Calculated properties

Formula	Symmetry	Case	Functional	Remark	Result
gaseous Co(C2Me2)(CO)(NO)	-	name: (2-butyne)(carbonyl)(nitrosyl)cobalt	ωB97M-V//ωB97X-D3(BJ)	not checked against measurements; the double hybrid and the other functionals disagree; spin-contaminated	vertical electron affinity EA_v 0.30 eV; adiabatic electron affinity (AEA) 0.57 eV
hydroxylated (0001) slab of wurtzite ZnO (bridging OH: 5.6 nm⁻²)	-	Ga atom (in C4H10Ga; bonded to 2 C, and to 2 O of the surface) of the adsorbed product of the step O-H* + GaEt3 → O-GaEt2* + C2H6, adsorbed at an areal density of 0.92/nm²	PBEsol ΔSCF on r2SCAN+rVV10 geometries	not checked against measurements; the slab has an unscreened polarization field; the product may have lower forms	core-level Ga 2p3/2 binding-energy shift (relative to Ga bonded to 3 C in gaseous GaEt3) -3.16 eV
aqueous reaction with reactants SiF₃(OSiH₃) and NH₃ and products SiF₃(NH₂) and SiH₃(OH)	-	undissociated species, c = 1 mol/L, pure H2O as implicit solvent only	ωB97M-V/SMD//B3LYP-D4	checked against only a few measurements	ΔG of reaction (25 °C) 32.6 kJ/mol; Δ_rE (electronic) 39.7 kJ/mol
SiCl(CH₃)₃* → Si(CH₃)₃* + Cl* on Cu(111)	-	-	harmonic transition-state theory on optB88-vdW//rev-vdW-DF2	the same calculation in rev-vdW-DF2 missed its lab check on barriers	log10 of the forward rate constant in s⁻¹ at 200 °C 1.0; log10 of the forward rate constant in s⁻¹ at 300 °C 2.9; log10 of the forward rate constant in s⁻¹ at 400 °C 4.3; log10 of the site-normalized backward rate constant in s⁻¹ at unit coverages, 300 °C 3.0; log10 of the reaction probability per incident gas molecule at 300 °C -8.2
V_In + 2 H near the a-HfO₂/a-In₃GaZn₂O₈ interface	-	3.2 angstroms inside the In₃GaZn₂O₈ (amorphous) from interface 1	hybrid DFT (HSE06)	one site in one model	total spin magnetic moment (q = -1) 0.00 Bohr magnetons
amorphous SiO2 with 4.1 OH per nm²	-	reaction W(CO)6 → W(CO)5* + CO at a full inhibitor layer of (dimethylamino)trimethylsilane (bound by SiMe3(NMe2) + H* → SiC3H9* + C2H7N; 2.8 per nm²), 1.45 nm² cell, gas at 10 Pa	transition-state theory on HSE06-D3(BJ)//r2SCAN+rVV10	not checked against measurements; an unconfirmed saddle; one patch of a glass that a learned potential made; the slab has a lower form; with estimated vibrations	k_B T² d ln k/dT for the reaction from the adsorbed state at 250 °C 2.22 eV; log10 of the first-order rate constant for reaction of the adsorbed species, in s⁻¹, at 250 °C -9.3; log10(k_rev/s⁻¹) at 250 °C 8.0; base-10 logarithm of the reactive sticking coefficient, 250 °C -20.7
dissociative ionization of gas-phase IrF₂Cl₂ by electron impact to give IrF₂Cl⁺ + Cl + 2e⁻	-	-	PBE0-D3(BJ)//ωB97X-D3(BJ)	not checked against measurements; a ground state's spin is unsure	E_th (thermochemical, 0 K) 12.97 eV
Al3Lu	Pm-3m	interstitial Al	PBEsol + defect scattering theory	not checked against measurements; another form has nearly the same energy	residual resistivity per atomic percent in the dilute limit 12.7 μΩ cm per at.%
the gas-phase reaction TaCl4(SMe) → TaCl4 + SMe	-	-	ωB97M(2)//PBE0-D3(BJ)	not checked against measurements	BDE at 298 K 270.3 kJ/mol
bare amorphous HfO₂ surface	-	reaction MoO2Cl2 → MoO2Cl* + Cl*, 1.19 nm² supercell, gas pressure 10 Pa	transition-state theory on HSE06-D3(BJ)//r2SCAN+rVV10	r2SCAN+rVV10 missed its lab check on sticking probabilities; no saddle was found; one patch of a glass that a learned potential made; the path is probably at a poor site	log10 of forward reaction events per site per second at 250 °C, disregarding the reverse reaction 4.2
La-doped layered hexagonal Al₀.₆₇Sc₀.₃₃N (16.7% of cation sites, layers held flat)	-	film constrained in plane to the (0001) net of the wurtzite phase, equibiaxial strain +1%, alloy modeled by one Al₂₄Sc₁₆La₈N₄₈ SQS	r2SCAN+rVV10	the same calculation in HSE06 missed its lab check	computed E_g (counting any defect levels) 1.5 eV
aqueous-phase [VO₂(C₂H₃O₂)(OH)]−	-	tetrahedral, singlet, ligand bound by 1 carboxyl O; ligand, in any protonation state: acetate	B3LYP-D4/C-PCM with no outer waters	-	vanadium–carboxyl oxygen bond length 1.888 angstrom; V–O(oxo) bond distance 1.623 angstrom; V–OH distance 1.811 angstrom
amorphous Si₃N₄ with 4.3×10¹⁴ cm⁻² NH₂ and 4.3×10¹⁴ cm⁻² NH	-	reaction [C5H7O2]* + Mo(cht)(CO)3 → [C5H7O2]Mo(cht)(CO)2* + CO (Mo(cht)(CO)3 = tricarbonyl(cycloheptatriene)molybdenum) at a full inhibitor layer of acetylacetone (enol) (bound by Hacac + NH2* → C5H7O2* + NH3; 3.4 per nm²), simulation cell cross-section 1.16 nm²	optB88-vdW//r2SCAN+rVV10	not checked against measurements; an unconfirmed saddle; its edge-sharing tetrahedra may be unusually reactive; one patch of a glass that a learned potential made; the slab has a lower form	transition-state energy relative to the separated reactants 0.58 eV; E_TS − E_IS, with the adsorbed state as initial state (IS) 1.38 eV
calcium disilicide	R3̄m	C interstitial (Cᵢ)	DFT (r2SCAN)	not checked against measurements; a host atom left its site as it relaxed	relative formation energy of C (most stable site = 0) under extreme Ca-rich conditions, at which a native defect forms at no energy cost 1.58 eV; relative formation energy of C (most stable site = 0) under extreme Si-rich conditions, at which a native defect forms at no energy cost 0.17 eV; relative formation energy of C (most stable site = 0) at chemical potentials midway between the two limits 0.88 eV
Mo(111) surface reaction C2(ad) → 2 C(ad)	-	-	optB88-vdW//rev-vdW-DF2	the same calculation in rev-vdW-DF2 missed its lab check	energy barrier for the surface reaction from the adsorbed initial state 1.94 eV
bond scission in cyclo[C(C(CH)(CH₃))CHCHC(CH₃)CHCH]* that forms cyclo[C(C(CH)(CH₃))CHCHC(CH₂)CHCH]* and an adatom of H on Ru(101̄1)	-	-	r2SCAN+rVV10//rev-vdW-DF2	not checked against measurements	reaction energy at infinite separation of the adsorbed species -0.69 eV
gas-phase bond fission of CClI₃ yielding CI₃ + Cl	-	-	ωB97M-V//ωB97X-D3(BJ)	not checked against measurements	ΔE_diss(0 K) 2.85 eV
the reaction 5 Mo((CH3)3CN)2(N(CH3)2)2(g) + 3 SiCl4(g) → Mo5Si3(s) + 10 CH3C(CH2)CH3(g) + 10 CH3NCH2(g) + 4 H2(g) + 5 N2(g) + 12 HCl(g)	-	-	rev-vdW-DF2	this method missed its lab check, putting depositions too far uphill	reaction energy (electronic) 25.65 eV; reaction free energy ΔG(T = 200 °C, p_i = 1 bar for each gas) -1.70 eV; reaction free energy ΔG(T = 300 °C, p_i = 1 bar for each gas) -6.62 eV; reaction free energy ΔG(T = 400 °C, p_i = 1 bar for each gas) -11.54 eV
low-density amorphous structure of InGaZnO₄ at 5.53 grams per cubic centimetre	-	O atom (bonded to 3 In and 1 Zn; 2.69 Å from the defect) at an O vacancy holding two H (charge 0; as two H on metals; the missing O was bonded to 3 In and 1 Ga; nearest metals Ga at 1.9 Å, In at 2.3 Å, In at 2.4 Å, In at 2.8 Å and In at 3.6 Å)	DFT (r2SCAN)	such values missed their lab check; a learned potential made the glass; includes a lasting rearrangement of the glass	C_Q(¹⁷O) 3.26 MHz; quadrupolar asymmetry parameter η_Q 0.44
IrGa₂	Cmcm	r²SCAN geometry, a < c < b setting	r2SCAN + SOC	-	G/A (ballistic) across (111) 0.534 ×10¹⁵ S/m²
a-GaZnO (Ga:Zn = 2:1)	-	O atom (bonded to 2 Ga and 1 Zn at 1.79 to 2.17 Å), pristine, quenched model 2	LAK on r2SCAN geometries	such values missed their lab check; a learned potential made the glass	C_Q(¹⁷O) 3.92 MHz
Na adatom defect in free-standing monolayer phosphorene	-	-	hybrid DFT (HSE06)	such sites, shapes and spins missed their lab check	height of the Na atom above the outermost atomic plane (q = 0) 2.08 angstrom; Bader charge of Na for the defect in charge state 0 0.86 e; M_tot (spin only, q = -1) 0.0 Bohr magnetons; d_min(Na–P) in charge state -1 2.82 angstrom; height of the Na atom above the outermost atomic plane (q = -1) 2.07 angstrom; Bader charge of Na for the defect in charge state -1 0.84 e
AlN(10-10), with one NH2 on each top Al and one H on each top N	-	Al atom (in AlCl2; bonded to 2 Cl, and to 2 N of the surface) of the adsorbed product of the step N-H* + AlCl3 → N-AlCl2* + HCl, coverage 1.08 per nm²	r2SCAN ΔSCF on r2SCAN+rVV10 geometries	its lab check passed, but had no case like this; its calibration, in a metal, may not carry over; the product may have lower forms	Al 2p3/2 XPS binding energy referred to the vacuum level of the surface before adsorption and calibrated to a single measured peak 78.87 eV
AlMe2Cl/Si(100)-(2×1):Br with one Br on each dimer atom	-	coverage 0.85 per nm², reacted: split into AlCH3ClBr (with Br from the surface, unbound) and CH3 (on Si), 1 Al-C bond opened	rev-vdW-DF2//r2SCAN+rVV10	not checked against measurements; counts from the monomer, though the vapour can be largely dimers; other products may be lower	energy of reactive adsorption from the gas phase, negative for exothermic adsorption -1.22 eV
reaction of GeCl₄ with SiH₄ to form GeCl₃SiH₃ and HCl in the gas phase	-	-	PBE0-D3(BJ)//ωB97X-D3(BJ)	not checked against measurements	ΔH_r(T = 298 K) 26.8 kJ/mol
a-InZnO (In:Zn = 1:5)	-	Zn atom (bonded to 4 O; 3.57 Å from the defect) at interstitial H (charge +1; as a hydroxyl; nearest metals Zn at 2.4 Å, Zn at 2.5 Å, Zn at 2.6 Å, Zn at 2.6 Å and Zn at 2.7 Å)	DFT (r2SCAN)	such values missed their lab check; a learned potential made the glass; includes a lasting rearrangement of the glass	⁶⁷Zn quadrupolar coupling constant C_Q 9.0 MHz; quadrupolar asymmetry parameter η_Q 0.58
aqueous reaction Si(NHSiH₃)₂(NH₂)-NH₂ + HF₂⁻ (Si–N scission, SiN_x cluster model)	-	associative pathway, 3 additional explicit waters, etchant concentration 1 mol/L	r2SCAN-D4/SMD//B3LYP-D4	this method missed its lab check; the change with temperature is unreliable; ωB97M-V's Si-N barriers are far below those from measured etch rates	lg(k/s⁻¹) per bond from Eyring theory at 80 °C and c(etchant) = 1 mol/L 7.3
zinc-blende GeSi	-	Ge-site Ba (Ba_Ge)	hybrid DFT (HSE06)	a further charge may be stable	max. stable charge state q 0.00 e
cubic zinc telluride	-	Zn-site Si (Si_Zn)	r2SCAN+rVV10 with HSE06 band edges	spin-orbit coupling matters here, and is left out; a charge may not be stable	charge-state transition level (+2/+1) referenced to the VBM 0.88 eV; charge-state transition level (+2/+1) under the CBM 1.44 eV; charge-state transition level (+1/0) referenced to the VBM 1.06 eV; charge-state transition level (+1/0) under the CBM 1.26 eV
α-aluminium oxide	-	Ar interstitial (Arᵢ), under the most favourable growth conditions for the dopant, Δμ_Ar = 0 eV relative to the elemental phase	r2SCAN with HSE06 band edges	a lower state may be missing; an unsure finite-size correction; not checked against measurements	defect formation energy ΔH_D,q (q = +3, E_F = E_V) 5.97 eV
pristine InP (110) facet	-	C atom (bonded to 2 O and C) of intact adsorbed acetic acid, adsorbed at an areal density of 0.68/nm²	r2SCAN+rVV10	-	min. C-O bond distance 1.23 angstrom; distance from C to its farthest bonded O neighbor 1.31 angstrom; C–C bond length 1.49 angstrom; height along the surface normal, measured from the adsorbate-free slab's topmost heavy atom 2.0 angstrom
molybdenum disilicide	I4/mmm	free-standing 0.47 nm diameter [110] nanowire, 6 atoms per unit cell, composition Mo₂Si₄	PBEsol on rescaled r2SCAN geometries	this method missed its lab check on elements' work functions; partly reconstructed from the ideal cut	work function 4.49 eV